[r²SCAN+rVV10] rhombohedral Y₇FeCl₁₂ (space group R3̄, No. 148): elastic constant (C11) = 44.0 GPa, elastic constant (C12) = 19.9 GPa, elastic constant (C13) = 13.4 GPa, elastic constant (C33) = 23.1 GPa, elastic constant (C44) = 14.5 GPa, elastic constant (C14) = 5.0 GPa
[r2SCAN] orthorhombic Sr₂PdCuIn₄ (space group Amm2, No. 38): elastic constant (C11) = 91.7 GPa, elastic constant (C12) = 47.7 GPa, elastic constant (C13) = 23.1 GPa, elastic constant (C22) = 97.0 GPa, elastic constant (C23) = 38.9 GPa, elastic constant (C33) = 56.5 GPa
[r2SCAN] orthorhombic YCu₄Si₂ (space group Cmmm, No. 65): elastic constant (C44) = 89.1 GPa, elastic constant (C55) = 48.1 GPa, elastic constant (C66) = 92.4 GPa
[r2SCAN] Hf2NbSn (space group P4/mmm): elastic constant (C11) = 188 GPa, elastic constant (C12) = 105 GPa, elastic constant (C13) = 108 GPa, elastic constant (C33) = 179 GPa, elastic constant (C44) = 97.5 GPa, elastic constant (C66) = 50.4 GPa
[r²SCAN+U] rhombohedral ZnTiMo(PO₄)₃ (space group R3c, No. 161): elastic constant (C11) = 217 GPa, elastic constant (C12) = 124 GPa, elastic constant (C13) = 97.9 GPa, elastic constant (C33) = 174 GPa, elastic constant (C44) = 37.5 GPa, elastic constant (C14) = -0.5 GPa
[r2SCAN] Zr2ZnAl2 (space group C2/m): elastic constant (C44) = 111 GPa, elastic constant (C55) = 41.3 GPa, elastic constant (C66) = 77.0 GPa, elastic constant (C15) = 3.6 GPa, elastic constant (C25) = -9.7 GPa, elastic constant (C35) = 4.2 GPa
[r²SCAN+rVV10] triclinic C₁₂H₁₂BiI₃N₂ (space group P1̄, No. 2): elastic constant (C11) = 36.5 GPa, elastic constant (C12) = 22.6 GPa, elastic constant (C13) = 2.0 GPa, elastic constant (C22) = 40.3 GPa, elastic constant (C23) = 3.7 GPa, elastic constant (C33) = 12.0 GPa
[r2SCAN] orthorhombic LuCoC₂ (space group Amm2, No. 38): elastic constant (C11) = 238 GPa, elastic constant (C12) = 79.5 GPa, elastic constant (C13) = 97.6 GPa, elastic constant (C22) = 451 GPa, elastic constant (C23) = 200 GPa, elastic constant (C33) = 369 GPa
[r2SCAN] NbW2Mo3 (space group Cmmm): elastic constant (C11) = 428 GPa, elastic constant (C12) = 164 GPa, elastic constant (C13) = 219 GPa, elastic constant (C22) = 483 GPa, elastic constant (C23) = 166 GPa, elastic constant (C33) = 433 GPa
[r²SCAN+U] ZnMnF5 (space group C2/c) (remark: elastically unstable): elastic constant (C11) = 151 GPa, elastic constant (C12) = 16.8 GPa, elastic constant (C13) = 39.2 GPa, elastic constant (C22) = 145 GPa, elastic constant (C23) = 47.2 GPa, elastic constant (C33) = 87.0 GPa
[r2SCAN] triclinic gadolinium digermanate (Gd₂Ge₂O₇) (space group P1̄, No. 2): elastic constant (C44) = 24.2 GPa, elastic constant (C55) = 45.7 GPa, elastic constant (C66) = 38.7 GPa, elastic constant (C14) = -7.8 GPa, elastic constant (C15) = 12.6 GPa, elastic constant (C16) = 10.8 GPa
[r2SCAN] monoclinic Hf₅ZrN₆ (space group C2/m, No. 12): elastic constant (C46) = 53.0 GPa
[r2SCAN] monoclinic BaRhIn (space group P2₁/c, No. 14): elastic constant (C46) = -0.3 GPa
[r2SCAN] monoclinic Ca₂RhZn (space group P2₁/m, No. 11): elastic constant (C11) = 70.0 GPa, elastic constant (C12) = 34.5 GPa, elastic constant (C13) = 24.3 GPa, elastic constant (C22) = 77.4 GPa, elastic constant (C23) = 34.2 GPa, elastic constant (C33) = 67.2 GPa
[r2SCAN] monoclinic Cs₂S₂O₃·H₂O (space group C2/m, No. 12): elastic constant (C46) = 1.5 GPa
[r2SCAN] monoclinic Ba₃Ag₈In₃ (space group C2/m, No. 12): elastic constant (C11) = 70.7 GPa, elastic constant (C12) = 41.7 GPa, elastic constant (C13) = 31.7 GPa, elastic constant (C22) = 69.6 GPa, elastic constant (C23) = 40.8 GPa, elastic constant (C33) = 58.4 GPa
[r²SCAN+rVV10] triclinic C₁₁H₁₁N₃S₂ (space group P1̄, No. 2): elastic constant (C45) = -1.0 GPa, elastic constant (C46) = 2.5 GPa, elastic constant (C56) = 0.3 GPa
[r2SCAN] YNi2Al2 (space group I4/mmm): elastic constant (C11) = 151 GPa, elastic constant (C12) = 100 GPa, elastic constant (C13) = 101 GPa, elastic constant (C33) = 158 GPa, elastic constant (C44) = 58.7 GPa, elastic constant (C66) = 42.8 GPa
[r2SCAN] orthorhombic Nb₃ZnN (space group Cmcm, No. 63): elastic constant (C44) = 93.4 GPa, elastic constant (C55) = 112 GPa, elastic constant (C66) = 157 GPa
[r2SCAN] tetragonal NbCuIn (space group I4mm, No. 107): elastic constant (C11) = 224 GPa, elastic constant (C12) = 93.5 GPa, elastic constant (C13) = 111 GPa, elastic constant (C33) = 183 GPa, elastic constant (C44) = 95.2 GPa, elastic constant (C66) = 48.8 GPa
[r2SCAN] orthorhombic Sr₂MnS₃ (space group Pnma, No. 62): elastic constant (C11) = 79.5 GPa, elastic constant (C12) = 35.2 GPa, elastic constant (C13) = 35.2 GPa, elastic constant (C22) = 98.4 GPa, elastic constant (C23) = 29.7 GPa, elastic constant (C33) = 83.0 GPa
[r2SCAN] orthorhombic BaSbO₂Cl (space group Cmcm, No. 63): elastic constant (C11) = 97.9 GPa, elastic constant (C12) = 29.4 GPa, elastic constant (C13) = 25.8 GPa, elastic constant (C22) = 48.5 GPa, elastic constant (C23) = 29.6 GPa, elastic constant (C33) = 160 GPa
[r²SCAN+U] triclinic Ti₅O₉ (space group P1, No. 1): elastic constant (C45) = -10.2 GPa, elastic constant (C46) = 12.3 GPa, elastic constant (C56) = 5.9 GPa
[r2SCAN] triclinic ordered Ge₀.₄₃₇₅Si₀.₅₆₂₅ (space group P1, No. 1): elastic constant (C44) = 48.5 GPa, elastic constant (C55) = 76.6 GPa, elastic constant (C66) = 76.7 GPa, elastic constant (C14) = 0.0 GPa, elastic constant (C15) = 0.0 GPa, elastic constant (C16) = -0.1 GPa